Calculated properties

| compound | case | functional | remark | adsorbate binding energy E_b (more negative = stronger binding) [eV] |
|---|---|---|---|---|
| Si2H6 adsorption on clean Ia-3 Y2O3(111) | non-dissociative adsorption, θ = 0.52 nm⁻² | rev-vdW-DF2//r²SCAN+rVV10 | not checked against measurements; at best metastable, as a reacted form is lower in r2SCAN+rVV10 | -1.14 |